Ti6MnCo (Pmmm, orthorhombic)
functional: BEEF-vdW
remark: doubtful: it includes the strain energy of another functional's geometry
energy relative to the I4/mmm order: -5.437 meV/atom

Sr2LaFe3O9 (P-3m1)
functional: r²SCAN
lattice constant a: 5.449 Å
lattice constant c: 6.668 Å
density: 6.059 g/cm³
mean distance to the nearest neighbour: 2.080 Å

NiNa2CuO4 (P2/m, monoclinic)
functional: PET-OMat-S (machine-learned potential)
remark: without LO-TO splitting
top optical phonon: 472 cm-1

VMnFeGa (F-43m, cubic)
functional: PBEsol
remark: without LO-TO splitting
top optical phonon: 282 cm-1

A15 Cr3Ge
functional: PBEsol
energy of formation: -0.2 eV/atom

NbWSe5 (P21/m)
functional: rev-vdW-DF2
density: 7.325 g/cm³
mean distance to the nearest neighbour: 2.534 Å
lattice constant a: 9.406 Å
lattice constant b: 3.439 Å
lattice constant c: 10.26 Å
β of the conventional cell: 113.4 °

La4SbP2Te (P2/m, monoclinic)
functional: r²SCAN+SOC
energy of formation: -1.8 eV/atom

CaCu3O4 (Cmmm), -0.5% uniaxial strain along [010]
functional: PBEsol
net moment: 0.0 μB/atom

cubic perovskite CsMgF3, P4/mbm before relaxation
functional: LDA
energy of formation: -3.5 eV/atom

SnGe (P6_3mc, hexagonal)
functional: PET-OMAD-S (machine-learned potential)
transverse speed of sound in a polycrystal: 2.083 km/s
elastic Debye temperature: 226.4 K

C3H5N9 (P-1, triclinic), P = 1.5 GPa
functional: HSE06+D3(BJ)
calculated smallest direct gap: 4.541 eV

C10H8Br2Cl2Sb2Pt (P-1)
functional: HSE06+D3(BJ)
calculated band gap: 0.9 eV

Bi2YS4Cl (C2/m, monoclinic), P = 1.5 GPa
functional: HSE06
lattice constant a: 12.65 Å
lattice constant b: 3.938 Å
lattice constant c: 8.398 Å
density: 5.848 g/cm³
mean distance to the nearest neighbour: 2.743 Å

ZrTaFe3Co (R3m, rhombohedral)
functional: r²SCAN
remark: doubtful
net moment: 0.0 μB/atom

MgRuIn (Amm2, orthorhombic)
functional: vdW-DF3-opt1
energy of formation: 0.0 eV/atom

Mg3Be2Se4Te (R3m, rhombohedral)
functional: rMGGAC
hole mass (harmonic mean over directions): 0.525 m_e

VPt2Al4 (R-3m, rhombohedral)
functional: optB88-vdW
remark: not the ground state
net moment: 0.0 μB/atom

LuBiO2 (R-3m, rhombohedral), +1.5% [0001] uniaxial strain
functional: SevenNet-l3i5 (machine-learned potential)
energy relative to the unstrained cell: 2.928 meV/atom
uniaxial stress, positive in tension: 3.563 GPa

TiSn2Te6 (R-3, rhombohedral), R3 ordering, 33% unlike pairs
functional: r²SCAN+D3(BJ)
density of states within about 0.4 eV of the Fermi level: 0.459 states/eV per atom
energy relative to the R-3 order with 67% unlike pairs: -11.95 meV/atom

NbZrPt2S8 (C2/m, monoclinic)
functional: rVV10
density of states within about 0.4 eV of the Fermi level: 0.280 states/eV per atom

Hf3As4 (C2/m, monoclinic)
functional: SOGGA11
density of states within about 0.2 eV of the Fermi level: 0.183 states/eV per atom

HgCdSeTe (Pmm2, orthorhombic), Pmm2 ordering, 67% unlike pairs
functional: PET-OMat-S (machine-learned potential)
volume: 33 Å³/atom

CaAuGa6 (P4/mmm, tetragonal)
functional: HSE06
density of states within about 0.2 eV of the Fermi level: 0.234 states/eV per atom

1T-GeS2 (P-3m1)
functional: r²SCAN-L
remark: doubtful: it includes the strain energy of another functional's geometry
energy relative to the P3121 structure: 41.25 meV/atom

ZnGeN2 (R-3m, rhombohedral)
functional: HSE06
remark: doubtful
calculated band gap: 0.3 eV
measured: ZnGeN2 (Pna21): band gap 3.4 eV (photoluminescence)

Zr3TiSb4 (P-6m2, hexagonal), P-6m2 ordering, 50% unlike pairs
functional: r²SCAN
energy of formation: -0.7 eV/atom

CeBiTe (P4/nmm, tetragonal), (100) plane strained biaxially by -4.5%, remaining dimensions unchanged
functional: BEEF-vdW
net moment: 0.3 μB/atom

SnGe4SiN8 (Pm, monoclinic), +1.8% shear, axes [100] and [010]
functional: HSE06@PBE
calculated band gap: 3.3 eV

Li7Cu (C2/m, monoclinic)
functional: PET-OMat-S (machine-learned potential)
lowest optical phonon at the zone centre (negative if imaginary): 77.97 cm⁻¹

NaCuSe (Cmme), -1% biaxial strain in the (001) plane
functional: PBEsol
onset of strong absorption (10 per μm): 2.876 eV
reflectance at 589 nm: 21.14 %
refractive index at 589 nm: 2.702
extinction coefficient at 589 nm: 0.024
refractive index at 193 nm: 1.465
extinction coefficient at 193 nm: 1.422

GaAlBAs2P (P2_1, monoclinic)
functional: r²SCAN
volume: 19 Å³/atom

CsAuF6 (R-3)
functional: RS-DDH
calculated band gap: 7.3 eV